crystal & case & functional & remark & ground-state Bader charge of Mo [e] & QTAIM charge of Mo in the presence of the core hole, including the hole's charge [e] & range of initial-state Mo 3d5/2 core-level shifts among like atoms (max − min) [eV] \\
\hline
bare (110)-oriented molybdenum surface & surface Mo atom (bonded to H and 10 Mo, and to C of the adsorbate; level with the adsorbate-free surface's top heavy atom; one of 2 alike) beside the adsorbed product of the step NMe2* → MeN=CH2* + H* (earlier: NMe2 is adsorbed alone), surface concentration Γ = 0.89 nm⁻² & r2SCAN on r2SCAN+rVV10 geometries & the product may have lower forms & 0.15 & -0.29 & 0.12 \\